Relaxed structures from a DFT study of MoCl4 adsorbed on Mo(321) precovered with 7.2 Cl per nm²

They can include metastable forms and reference structures, such as a clean host or a free molecule. Learned potentials proposed many of the starting structures, and made any amorphous part.

A slab (Cl12Mo67), relaxed in rev-vdW-DF2 with the first 30 atoms held:
79
Lattice="9.9571 0 0 -1.9914 11.1768 0 0 0 25" pbc="T T F"
Mo 0 0 6
Mo 7.966 1.863 6
Mo 5.974 3.726 6
Mo 3.983 5.588 6
Mo 1.991 7.451 6
Mo 0 9.314 6
Mo 2.987 0.532 6.841
Mo 0.996 2.395 6.841
Mo 8.961 4.258 6.841
Mo 6.97 6.121 6.841
Mo 4.978 7.983 6.841
Mo 2.987 9.846 6.841
Mo 5.974 1.065 7.683
Mo 3.983 2.927 7.683
Mo 1.991 4.79 7.683
Mo 0 6.653 7.683
Mo 7.966 8.516 7.683
Mo 5.974 10.379 7.683
Mo 8.961 1.597 8.525
Mo 6.97 3.46 8.525
Mo 4.978 5.322 8.525
Mo 2.987 7.185 8.525
Mo 0.996 9.048 8.525
Mo -0.996 10.911 8.525
Mo 3.983 0.266 9.366
Mo 1.991 2.129 9.366
Mo 0 3.992 9.366
Mo 7.966 5.854 9.366
Mo 5.974 7.717 9.366
Mo 3.983 9.58 9.366
Mo 6.967 0.812 10.175
Mo 4.986 2.683 10.231
Mo 3.003 4.523 10.197
Mo 1.007 6.391 10.22
Mo -0.986 8.243 10.184
Mo 6.993 10.101 10.202
Mo 0.049 1.34 11.015
Mo 2.015 8.775 11.04
Mo 0.029 10.618 11.027
Mo 8.002 3.19 11.071
Mo 6.008 5.038 11.074
Mo 4.026 6.896 11.066
Mo 3.036 1.858 11.912
Mo 1.023 3.72 11.903
Mo -0.978 5.589 11.869
Mo 4.967 9.32 11.902
Mo 3 11.172 11.861
Mo 6.968 7.445 11.964
Mo 8.025 0.527 12.612
Mo 2.03 6.081 12.69
Mo 7.962 9.788 12.731
Mo 6.022 2.303 12.806
Mo 3.965 4.213 12.812
Mo 0.014 7.935 12.778
Mo 1.059 1.046 13.485
Mo 4.962 6.717 13.514
Mo 3.039 8.559 13.47
Mo 0.985 10.372 13.474
Mo 9.1 2.897 13.579
Mo 7.065 4.788 13.559
Mo 3.878 1.508 14.3
Mo 0.118 5.364 14.314
Mo 1.992 3.484 14.444
Mo 7.887 7.183 14.358
Mo 4.253 11.05 14.378
Mo 5.963 9.074 14.559
Mo 8.853 0.365 14.911
Cl 4.937 4.841 15.036
Cl 0.167 7.743 15.289
Cl 6.005 2.114 15.375
Cl 3.916 7.673 15.629
Cl 2.156 10.5 15.708
Cl -0.875 10.909 15.698
Cl 7.991 5.243 15.9
Cl 9.024 2.422 16.148
Cl 1.481 5.002 16.293
Cl 2.95 2.35 16.398
Cl 7.17 8.165 16.48
Cl 5.276 10.54 16.605

A slab (Cl12Mo67), relaxed in rev-vdW-DF2 with the first 30 atoms held:
79
Lattice="9.9571 0 0 -1.9914 11.1768 0 0 0 25" pbc="T T F"
Mo 0 0 6
Mo 7.966 1.863 6
Mo 5.974 3.726 6
Mo 3.983 5.588 6
Mo 1.991 7.451 6
Mo 0 9.314 6
Mo 2.987 0.532 6.841
Mo 0.996 2.395 6.841
Mo 8.961 4.258 6.841
Mo 6.97 6.121 6.841
Mo 4.978 7.983 6.841
Mo 2.987 9.846 6.841
Mo 5.974 1.065 7.683
Mo 3.983 2.927 7.683
Mo 1.991 4.79 7.683
Mo 0 6.653 7.683
Mo 7.966 8.516 7.683
Mo 5.974 10.379 7.683
Mo 8.961 1.597 8.525
Mo 6.97 3.46 8.525
Mo 4.978 5.322 8.525
Mo 2.987 7.185 8.525
Mo 0.996 9.048 8.525
Mo -0.996 10.911 8.525
Mo 3.983 0.266 9.366
Mo 1.991 2.129 9.366
Mo 0 3.992 9.366
Mo 7.966 5.854 9.366
Mo 5.974 7.717 9.366
Mo 3.983 9.58 9.366
Mo 6.977 0.796 10.213
Mo 4.997 2.677 10.247
Mo 3.013 4.525 10.192
Mo 1.019 6.378 10.162
Mo -0.988 8.259 10.21
Mo 6.975 10.124 10.219
Mo 4.027 6.919 11.049
Mo 2.043 8.765 11.014
Mo 0.017 1.294 11.1
Mo 7.99 3.16 11.098
Mo 6.007 5.06 11.064
Mo 0.025 10.639 11.065
Mo -0.949 5.579 11.834
Mo 5.019 0.011 11.87
Mo 2.976 1.865 11.869
Mo 1.007 3.669 11.898
Mo 6.991 7.444 11.87
Mo 5.012 9.329 11.911
Mo 2.054 6.107 12.677
Mo 0.056 7.888 12.658
Mo 7.937 0.449 12.848
Mo 5.981 2.317 12.756
Mo 3.94 4.202 12.802
Mo 7.987 9.708 12.802
Mo 1.001 10.322 13.407
Mo 8.983 2.988 13.504
Mo 6.974 4.903 13.512
Mo 3.011 8.614 13.519
Mo 5.004 6.752 13.577
Mo 1.027 1.038 13.682
Mo 0.012 5.265 14.24
Mo 3.876 1.48 14.287
Mo 7.99 7.142 14.296
Mo 5.993 8.95 14.434
Mo 1.946 3.621 14.452
Mo 3.898 10.892 14.464
Cl 5.315 3.54 14.893
Cl 8.894 1.149 15.047
Mo 2.296 6.499 15.128
Cl -0.823 10.112 15.059
Cl 8.257 4.159 15.711
Cl 1.928 1.71 15.947
Cl 4.56 6.329 15.94
Cl 0.048 6.958 16.034
Cl 2.481 8.806 15.971
Cl 4.925 0.85 16.42
Cl 7.153 7.874 16.419
Cl 5.297 10.203 16.369
Cl 2.182 4.583 16.727

A slab (Cl12Mo67), relaxed in rev-vdW-DF2 with the first 30 atoms held:
79
Lattice="9.9571 0 0 -1.9914 11.1768 0 0 0 25" pbc="T T F"
Mo 0 0 6
Mo 7.966 1.863 6
Mo 5.974 3.726 6
Mo 3.983 5.588 6
Mo 1.991 7.451 6
Mo 0 9.314 6
Mo 2.987 0.532 6.841
Mo 0.996 2.395 6.841
Mo 8.961 4.258 6.841
Mo 6.97 6.121 6.841
Mo 4.978 7.983 6.841
Mo 2.987 9.846 6.841
Mo 5.974 1.065 7.683
Mo 3.983 2.927 7.683
Mo 1.991 4.79 7.683
Mo 0 6.653 7.683
Mo 7.966 8.516 7.683
Mo 5.974 10.379 7.683
Mo 8.961 1.597 8.525
Mo 6.97 3.46 8.525
Mo 4.978 5.322 8.525
Mo 2.987 7.185 8.525
Mo 0.996 9.048 8.525
Mo -0.996 10.911 8.525
Mo 3.983 0.266 9.366
Mo 1.991 2.129 9.366
Mo 0 3.992 9.366
Mo 7.966 5.854 9.366
Mo 5.974 7.717 9.366
Mo 3.983 9.58 9.366
Mo 6.989 0.795 10.218
Mo 4.998 2.664 10.202
Mo 2.993 4.529 10.221
Mo 1.013 6.413 10.202
Mo -0.979 8.262 10.222
Mo 6.989 10.102 10.2
Mo 7.989 3.195 11.037
Mo 6.008 5.058 11.016
Mo 0.043 1.309 11.072
Mo 4.019 6.905 11.081
Mo 2.019 8.775 11.058
Mo 0.023 10.617 11.062
Mo 1.011 3.759 11.848
Mo 4.99 0.014 11.867
Mo 3.014 1.81 11.895
Mo -0.945 5.577 11.872
Mo 6.98 7.457 11.912
Mo 5.002 9.31 11.889
Mo 7.971 0.487 12.713
Mo 5.971 2.337 12.733
Mo 4.024 4.169 12.694
Mo 2.059 6.064 12.79
Mo 0.089 7.896 12.782
Mo 7.96 9.798 12.814
Mo 3.083 8.613 13.447
Mo 1.013 1.149 13.481
Mo 8.99 2.944 13.541
Mo 6.948 4.787 13.492
Mo 4.998 6.632 13.568
Mo 1.081 10.388 13.568
Mo 2.093 3.404 14.216
Mo 7.911 7.158 14.281
Mo 3.932 1.59 14.434
Mo -0.149 5.358 14.386
Mo 5.936 9.002 14.427
Mo 4.095 11.012 14.351
Cl -1.052 10.496 15.039
Cl 0.11 7.771 15.312
Cl 2.08 5.516 15.371
Mo 7.557 3.509 15.539
Cl 5.592 5.037 15.643
Cl 3.947 7.754 15.619
Cl 9.402 1.927 15.82
Cl 1.982 10.643 15.945
Cl 5.899 1.884 16.068
Cl 5.511 10.518 16.277
Cl 2.778 2.54 16.416
Cl 7.095 7.913 16.407
Cl 9.009 4.95 16.778

A slab (Cl12Mo67), relaxed in rev-vdW-DF2 with the first 30 atoms held:
79
Lattice="9.9571 0 0 -1.9914 11.1768 0 0 0 25" pbc="T T F"
Mo 0 0 6
Mo 7.966 1.863 6
Mo 5.974 3.726 6
Mo 3.983 5.588 6
Mo 1.991 7.451 6
Mo 0 9.314 6
Mo 2.987 0.532 6.841
Mo 0.996 2.395 6.841
Mo 8.961 4.258 6.841
Mo 6.97 6.121 6.841
Mo 4.978 7.983 6.841
Mo 2.987 9.846 6.841
Mo 5.974 1.065 7.683
Mo 3.983 2.927 7.683
Mo 1.991 4.79 7.683
Mo 0 6.653 7.683
Mo 7.966 8.516 7.683
Mo 5.974 10.379 7.683
Mo 8.961 1.597 8.525
Mo 6.97 3.46 8.525
Mo 4.978 5.322 8.525
Mo 2.987 7.185 8.525
Mo 0.996 9.048 8.525
Mo -0.996 10.911 8.525
Mo 3.983 0.266 9.366
Mo 1.991 2.129 9.366
Mo 0 3.992 9.366
Mo 7.966 5.854 9.366
Mo 5.974 7.717 9.366
Mo 3.983 9.58 9.366
Mo 7 0.8 10.203
Mo 4.992 2.655 10.166
Mo 2.988 4.537 10.202
Mo 0.991 6.413 10.198
Mo -0.979 8.265 10.229
Mo 6.992 10.116 10.229
Mo 6.027 5.023 11.029
Mo 4.013 6.9 10.996
Mo 0.029 1.32 11.069
Mo 8.011 3.166 11.078
Mo 2.028 8.772 11.074
Mo 0.035 10.625 11.085
Mo 4.98 0.011 11.914
Mo 3.006 1.892 11.874
Mo 1.01 3.748 11.858
Mo -0.969 5.581 11.932
Mo 6.972 7.432 11.867
Mo 5.004 9.322 11.9
Mo 5.969 2.367 12.676
Mo 4.047 4.221 12.673
Mo 7.98 0.432 12.838
Mo 2.054 6.054 12.759
Mo 0.04 7.916 12.787
Mo 7.998 9.74 12.816
Mo 5.03 6.626 13.395
Mo 2.998 8.504 13.43
Mo 1.09 1.098 13.459
Mo 1.038 10.501 13.514
Mo 9.09 2.996 13.632
Mo 7.004 4.675 13.608
Mo 2.093 3.58 14.307
Mo 5.808 8.959 14.312
Mo -0.108 5.397 14.392
Mo 7.916 7.055 14.366
Mo 4.029 1.756 14.497
Mo 3.937 10.857 14.466
Mo 6.771 2.206 14.97
Cl 1.136 8.652 15.073
Cl 8.855 0.997 15.17
Cl 2.18 5.917 15.264
Cl 8.004 9.363 15.361
Cl 2.157 0.419 15.639
Cl 5.627 6.968 15.786
Cl 0.155 3.557 16.062
Cl 6.596 4.213 16.145
Cl 3.44 3.326 16.314
Cl 4.981 9.824 16.444
Cl 5.199 0.928 16.502
Cl -0.923 6.508 16.464

A slab (Cl12Mo67), relaxed in rev-vdW-DF2 with the first 30 atoms held:
79
Lattice="9.9571 0 0 -1.9914 11.1768 0 0 0 25" pbc="T T F"
Mo 0 0 6
Mo 7.966 1.863 6
Mo 5.974 3.726 6
Mo 3.983 5.588 6
Mo 1.991 7.451 6
Mo 0 9.314 6
Mo 2.987 0.532 6.841
Mo 0.996 2.395 6.841
Mo 8.961 4.258 6.841
Mo 6.97 6.121 6.841
Mo 4.978 7.983 6.841
Mo 2.987 9.846 6.841
Mo 5.974 1.065 7.683
Mo 3.983 2.927 7.683
Mo 1.991 4.79 7.683
Mo 0 6.653 7.683
Mo 7.966 8.516 7.683
Mo 5.974 10.379 7.683
Mo 8.961 1.597 8.525
Mo 6.97 3.46 8.525
Mo 4.978 5.322 8.525
Mo 2.987 7.185 8.525
Mo 0.996 9.048 8.525
Mo -0.996 10.911 8.525
Mo 3.983 0.266 9.366
Mo 1.991 2.129 9.366
Mo 0 3.992 9.366
Mo 7.966 5.854 9.366
Mo 5.974 7.717 9.366
Mo 3.983 9.58 9.366
Mo 6.972 0.799 10.163
Mo 4.98 2.668 10.224
Mo 3.003 4.535 10.207
Mo 1.018 6.395 10.22
Mo -0.975 8.25 10.198
Mo 6.997 10.089 10.207
Mo 0.064 1.326 10.999
Mo 7.981 3.179 11.012
Mo 6.011 5.047 11.072
Mo 4.008 6.906 11.091
Mo 2.019 8.759 11.078
Mo 0.051 10.617 11.081
Mo 3.044 1.86 11.908
Mo 1.032 3.711 11.852
Mo -0.959 5.579 11.858
Mo 6.967 7.457 11.942
Mo 4.984 9.326 11.91
Mo 3.001 11.154 11.911
Mo 8.034 0.503 12.61
Mo 7.969 9.829 12.739
Mo 6.053 2.287 12.77
Mo 4.028 4.2 12.758
Mo 2.015 6.002 12.815
Mo -0.006 7.903 12.77
Mo 9.057 2.896 13.414
Mo 1.048 0.985 13.541
Mo 4.989 6.751 13.508
Mo 3.028 8.483 13.532
Mo 6.997 4.771 13.56
Mo 1.07 10.445 13.584
Mo 3.908 1.656 14.332
Mo -0.231 5.229 14.272
Mo 7.95 7.199 14.288
Mo 1.938 3.341 14.353
Mo 4.153 10.989 14.419
Mo 5.965 9.207 14.536
Mo 8.672 0.725 14.994
Cl 4.956 4.827 14.975
Cl 0.848 8.491 15.025
Cl 6.429 2.151 15.426
Cl 1.877 5.622 15.444
Cl 4.205 7.736 15.695
Cl 0.874 0.093 15.867
Cl -0.236 3.023 15.935
Cl 7.875 5.397 15.987
Cl 2.17 10.981 15.985
Cl 7.561 8.446 16.303
Cl 3.128 2.74 16.421
Cl 5.328 10.551 16.666

A slab (Cl8Mo66), relaxed in rev-vdW-DF2 with the first 30 atoms held:
74
Lattice="9.9571 0 0 -1.9914 11.1768 0 0 0 25" pbc="T T F"
Mo 0 0 6
Mo 7.966 1.863 6
Mo 5.974 3.726 6
Mo 3.983 5.588 6
Mo 1.991 7.451 6
Mo 0 9.314 6
Mo 2.987 0.532 6.841
Mo 0.996 2.395 6.841
Mo 8.961 4.258 6.841
Mo 6.97 6.121 6.841
Mo 4.978 7.983 6.841
Mo 2.987 9.846 6.841
Mo 5.974 1.065 7.683
Mo 3.983 2.927 7.683
Mo 1.991 4.79 7.683
Mo 0 6.653 7.683
Mo 7.966 8.516 7.683
Mo 5.974 10.379 7.683
Mo 8.961 1.597 8.525
Mo 6.97 3.46 8.525
Mo 4.978 5.322 8.525
Mo 2.987 7.185 8.525
Mo 0.996 9.048 8.525
Mo -0.996 10.911 8.525
Mo 3.983 0.266 9.366
Mo 1.991 2.129 9.366
Mo 0 3.992 9.366
Mo 7.966 5.854 9.366
Mo 5.974 7.717 9.366
Mo 3.983 9.58 9.366
Mo 6.991 0.81 10.201
Mo 4.995 2.668 10.222
Mo 3.008 4.53 10.207
Mo 1.015 6.393 10.242
Mo -0.976 8.242 10.204
Mo 6.99 10.114 10.218
Mo 0.032 1.312 11.025
Mo 8.014 3.181 11.053
Mo 6.007 5.051 11.091
Mo 4.023 6.894 11.103
Mo 2.022 8.767 11.06
Mo 0.044 10.614 11.059
Mo 2.993 1.871 11.842
Mo 5.001 9.312 11.832
Mo 1.012 3.713 11.902
Mo -0.978 5.603 11.874
Mo 6.979 7.457 11.922
Mo 3.014 11.158 11.905
Mo 6.015 2.311 12.719
Mo 1.998 6.041 12.729
Mo 7.999 9.851 12.706
Mo 7.989 0.491 12.752
Mo 3.977 4.167 12.805
Mo -0.022 7.913 12.818
Mo 8.957 2.995 13.45
Mo 1.009 1.068 13.487
Mo 6.996 4.769 13.463
Mo 2.981 8.492 13.546
Mo 1.029 10.505 13.475
Mo 4.986 6.73 13.578
Mo 3.93 1.525 14.347
Mo 1.963 3.397 14.294
Mo 7.992 7.191 14.345
Mo 5.936 9.118 14.271
Mo 4.055 10.906 14.277
Mo -0.076 5.262 14.385
Cl 5.107 4.758 15.111
Cl 0.976 8.704 15.111
Cl 4.201 7.895 15.743
Cl 1.848 1.482 15.93
Cl 1.666 4.935 16.146
Cl 7.552 8.95 16.085
Cl 5.363 0.899 16.284
Cl 8.538 5.858 16.361
